r2SCAN+rVV10 on rescaled r2SCAN geometries gives interstitial He (Heᵢ) diffusion in Ta (Im3̄m) (remark: not checked against measurements) a 3D migration energy barrier E_m without zero-point correction of 0.10 eV and an energy barrier to diffusion in 3D with zero-point vibrational energy from r2SCAN of 0.09 eV.

RPBE on r2SCAN geometries gives the recoil ejection of H from the surface of Si(111) with one H on every top Si atom and 5.2 per nm² of further H added (PKA: outermost H with 1 H–Si bond to the surface, direction: outward normal, cell: 1.15 nm², temperature: 0 K) (remark: the same calculation in r2SCAN missed its lab check on differences between elements' cohesive energies) an energy to remove a neutral H atom to infinity without relaxation of 3.69 eV.

hybrid DFT (HSE06) predicts that a vanadium-for-Ga substitution in GaAs (lowest formation energy configuration for each q) (remark: a charge isn't stable at this strain) has an E_f(strained) − E_f(unstrained) for q = -1 at E_F = E_VBM, hydrostatic ΔV/V_0 = +1.5% of -33 meV and a ΔE_f at +2% biaxial strain in the (001) plane, lowest-energy defect orientation, q = -1, E_F = E_VBM of -242 meV.

B3LYP-D4/C-PCM gives the second transition state in the aqueous cleavage of the Si-O bond of Si(OH)3-OAs(OH)2 (a cluster model of arsenic-doped oxide) by OH⁻ with N(CH3)4⁺ (3 further explicit waters, etchant at 1 mol/L, its parts already together, associative path; at this point: Si-O breaks) a Si–O(leaving group) distance of 2.253 angstrom and an imaginary frequency (absolute value) of 196 cm⁻¹.

transition-state theory on PBEsol with r2SCAN+rVV10's prefactor gives an Os adatom on Pt(100) (remark: the same calculation in r2SCAN+rVV10 missed its lab check on barriers; the adatom is metastable, as it's lower once it enters or rearranges the surface; the prefactor is assumed, and may be tenfold off; only a scale, as the barrier is under 3 kT) a Γ_ex per path for adatom exchange with a surface atom at 25 °C of 1.9e+11 s⁻¹, a Γ_ex per path for adatom exchange with a surface atom at 100 °C of 3.3e+11 s⁻¹, a Γ_ex per path for adatom exchange with a surface atom at 250 °C of 6e+11 s⁻¹ and a Γ_ex per path for adatom exchange with a surface atom at 400 °C of 8.3e+11 s⁻¹.

harmonic transition-state theory on rev-vdW-DF2 predicts that the reaction HF* → F* + H* on Si-terminated PtSi(011) (axes b < a < c) precovered with 5.7 F per nm² (1.58 nm² cell) (remark: this method missed its lab check on clean surfaces' barriers; the surface itself rearranges; the layer rearranges into a lower form than its reference; counts from the reactant's rearranged layer; the top may be too high, as its layer is in a higher form than the reactant's) has a decadic logarithm of the forward rate coefficient in s⁻¹ at 200 °C of 1.0, a decadic logarithm of the forward rate coefficient in s⁻¹ at 300 °C of 2.9 and a decadic logarithm of the forward rate coefficient in s⁻¹ at 400 °C of 4.2.

HSE06//r2SCAN+rVV10 predicts that α-quartz SiO2(10-10) with 7.6 vicinal silanols per nm², after replacing 7.6 OH per nm² by Cl (1.31 nm² supercell) has a highest occupied energy level in the top half of the slab with respect to vacuum of -8.93 eV and a lowest empty level of the top half of the slab, measured from vacuum of -1.27 eV.

DFT (r2SCAN) gives interfacial Ar in the Cu(111)/Si₃N₄(0001) coincidence interface (beta polymorph of Si₃N₄) (0.50 nm² of interface per solute atom, surface cell ratio 9:1, relative rotation 0°, residual Si₃N₄ strain -0.3% / -0.3%) (remark: this method missed its lab check; an idealized interface, with no sites tried inside the Si3N4; the conductor would break within itself first; the fracture surfaces are metastable) a Rice-Wang strengthening energy per solute atom (positive = strengthening, negative = embrittling), solute remaining on the Cu surface of -3.79 eV and a ΔW_sep (solute on the Cu fracture surface) of -1.22 J/m².

RPBE//r2SCAN+rVV10 predicts that the reaction O-H* + VO(OiPr)3 → O-VO(OiPr)2* + iPrOH (first ligand exchange) on m-HfO₂(1̄11) surface with mixed hydroxylation, 2.3 bridging and 2.3 terminal OH per nm² (1.31 nm² supercell) (remark: not checked against measurements) has a binding energy before reaction (negative if bound) of 0.66 eV, a net reaction energy including product desorption, from separated reactants to separated products of -0.41 eV and a product-complex energy relative to the separated reactants (products adsorbed, not yet desorbed) of 0.99 eV.

RPBE predicts that interfacial Ti in the Ir(111)/bcc-Ta(110) coincidence-lattice supercell (0.77 nm² of interface per solute atom, supercell with 6:5 surface cells, rotation angle 19.5°, in-plane strains in Ta of 0.8% and -1.3%) (remark: the same calculation in r2SCAN missed its lab check; an idealized interface, with no sites tried inside the Ta; the conductor would break within itself first) has a Rice-Wang strengthening energy per solute atom (positive = strengthening, negative = embrittling), solute remaining on the Ir surface of -0.48 eV.

hybrid DFT (HSE06) predicts that a defect pair of H in an interstitial position and a Ti-for-Ga substitution in β-Ga₂O₃ (C2/m) (charge +1, spin 1/2, on the Ga site with 6 O at a mean 2.00 Å, about C1 symmetry, nucleus: Ga with 6 O at 1.93 to 2.09 Å, 3.04 Å from the atom with the most spin) has a nuclear quadrupole coupling constant (NQCC) of gallium-69 of 9.04 MHz, an asymmetry parameter η of 0.43, a site spin magnetisation (Voronoi-cell integration) of 0.007 electrons, a N_s↑ − N_s↓ in the atom's PAW sphere of 0.006 electrons, a N_p↑ − N_p↓ in the atom's PAW sphere of 0.002 electrons and a d-projected spin magnetization within the atom's PAW sphere of 0.001 electrons.

HSE06 on r2SCAN geometries predicts that an In atom (bonded to 5 O; 3.73 Å from the defect) at an O vacancy holding one H (charge -1; as H on metal; the missing O was bonded to 2 In and 1 Ga; nearest metals Ga at 1.5 Å, In at 1.8 Å, In at 2.3 Å, Ga at 3.0 Å and Ga at 3.3 Å) in amorphous In-Ga oxide (In:Ga = 1:1) (remark: such values missed their lab check, which had only other elements; a learned potential made the glass; it may ionize in a larger cell; metals trap two of the electrons, and in HSE06 such forms are almost never as stable as charge +1) has a C_Q(¹¹⁵In) of 245 MHz.

r2SCAN ΔSCF on HSE06 geometries gives an added S atom (bonded to 1 O at 1.67 Å, 1 Al at 2.32 Å, 1 Zn at 2.55 Å and 1 In at 2.64 Å; 1.4 Å into the amorphous InGa3Zn2O8 from the interface) at an O vacancy with added S (charge +2; 1.4 Å into the amorphous InGa3Zn2O8 from the interface) in a stack of amorphous InGa₃Zn₂O₈ capped with amorphous Al₂O₃ (remark: atoms' shifts narrowly missed their lab check; one small model of the interface; includes a wider rearrangement of the stack; an unsure alignment; atoms move off their sites) a S 2p3/2 peak position (binding energy, amorphous InGa₃Zn₂O₈ VBM at zero, calibrated to one experimental peak) of 162.20 eV.

HSE06 on r2SCAN+rVV10 geometries predicts that t-ZrO₂:La (P42/nmc) with 6.25% La on the cation sublattice and 1.56% charge-compensating V_O on the O sublattice (film constrained in plane to the (001) net of the polar phase, biaxially strained by -3%, own lowest-energy orientation, alloy modeled by one Zr₃₀La₂O₆₃ SQS) (remark: not checked against measurements) has a calculated E_gap (counting any defect levels) of 5.59 eV.

r2SCAN+rVV10 predicts that the removal of one surface atom as SiO(g) on NiSi(010) (Pnma, b < a and b < c) with 14.2 O atoms per nm² adsorbed on the clean surface (1.13 nm² supercell) (remark: not checked against measurements; a rebuilt layer, which a real surface needn't reach; an upper bound; the starting surface has a lower form) has an energy of removal at the most favourable site found, using surface ligands where any are needed of 5.35 eV.

ωB97X-D3(BJ) gives gaseous HfCl3(hmds)⁻ (doublet, anion of: (bis(trimethylsilyl)amido)trichlorohafnium) a zero-point energy of 6.326 eV.

DFT (r2SCAN) predicts that a Ga atom (bonded to 4 O; 3.66 Å from the defect) at an O vacancy (charge +2; the missing O was bonded to 2 Ga and 1 Zn; nearest metals Ga at 2.0 Å, Ga at 2.4 Å, Zn at 2.7 Å, Ga at 3.5 Å and Ga at 3.7 Å) in non-crystalline Ga-Zn oxide of metal composition Ga:Zn = 1:1 (remark: such values missed their lab check; a learned potential made the glass) has a C_Q(⁷¹Ga) of -20.3 MHz and an electric field gradient asymmetry parameter of 0.86.

r2SCAN ΔSCF on r2SCAN+rVV10 geometries predicts that a Zr atom (bonded to 4 Cl, and to 2 O of the surface) of intact adsorbed ZrCl4 on clean surface of Al₂O₃ in the amorphous phase (adsorbed at an areal density of 0.90/nm²) (remark: its lab check passed, but had no case like this; one small patch, and a learned potential made the glass; its calibration, in a metal, may not carry over; at best metastable, as a reacted form is lower; less sure for a transition metal in a compound) has a Zr 3d5/2 BE (vs. E_vac of the adsorbate-free surface, one-point calibration to experiment) of 188.42 eV.

HISS predicts that a defect pair of F in an interstitial position and an Al-for-Si substitution in 4H-SiC (h configuration on the Si sublattice, M(q = -1) = 1 μ_B, M(q = -2) = 0 μ_B) (remark: one charge is never the lowest (negative U); the pair isn't bound at some charges; such values missed their lab check) has a classical (Franck-Condon) emission energy for radiative electron capture at charge -1 of 0.92 eV, a vertical optical ionization energy, electron to the conduction band, initial charge state -2 of 3.10 eV, a classical (Franck-Condon) emission energy for radiative hole capture at charge -2 of 0.58 eV and a vertical optical ionization energy, hole to the valence band, initial charge state -1 of 2.76 eV.

binary-encounter-Bethe (BEB) theory on G0W0 levels//ωB97X-D3(BJ) gives gaseous NbCl5(OH2) (name: aquapentachloroniobium) (remark: not checked against measurements) a total cross section for ionization by electron impact at 100 eV of 23.4 Å², a total cross section for ionization by electron impact at 200 eV of 18.2 Å², a total cross section for ionization by electron impact at 500 eV of 10.5 Å² and a total cross section for ionization by electron impact at 1000 eV of 6.34 Å².

r2SCAN with half a core hole gives an O atom (neighbours Zn at 1.96 Å (which has 4 O), Ga at 2.03 Å (5 O), In at 2.11 Å (6 O), In at 2.33 Å (6 O)) in amorphous In-Ga-Zn-O (In:Ga:Zn = 2:3:1) (pristine structure from quench run 6, 1 eV line broadening, absolute energy scale set by the measured peak of ZnO) (remark: such values missed their lab check; a learned potential made the glass) a rising-edge energy at 0.25 Mb in the O K-edge absorption spectrum of 531.83 eV, an absorption-weighted mean photon energy ⟨E⟩ at the O K edge from 528 to 548 eV of 538.73 eV, an O K-edge XANES peak energy (peak 1 of 4) of 534.2 eV, an energy position of oxygen K-edge XANES peak 2 of 4 of 536.6 eV, an energy of the 3rd of 4 absorption maxima at the oxygen K edge of 540.1 eV and a photon energy of the 4th of 4 absorption maxima at the oxygen K edge of 546.4 eV.

DFT (r2SCAN) gives an O atom (bonded to 3 Ga at 1.82 to 2.12 Å) in non-crystalline In-Ga oxide of metal composition In:Ga = 1:5 (defect-free, melt-quenched sample 3) (remark: such values missed their lab check; a learned potential made the glass; the sign means little, as η is near 1) a ¹⁷O NMR quadrupolar coupling parameter C_Q of 5.26 MHz and an electric field gradient asymmetry parameter of 0.96.

RPBE + defect scattering theory gives a defect pair of an Os vacancy and C in an interstitial position in OsAl (Pm3̄m) (remark: not checked against measurements; spin-orbit coupling would change it) a Δρ_0/c in the dilute limit of 11.5 μΩ cm per at.%.

rev-vdW-DF2 gives the elementary step CH₃OH* ⟶ CH₂OH* + H* on an Ir(211) surface precovered with hexafluoroacetylacetonate at 1.6 nm⁻² (1.82 nm² cell, hfac: hexafluoroacetylacetonate) (remark: this method missed its lab check on clean surfaces' barriers) an activation energy (E_a) relative to the adsorbed reactant state of 0.58 eV and a reverse barrier height, E_b,rev, from products at infinite separation on the surface of 1.07 eV.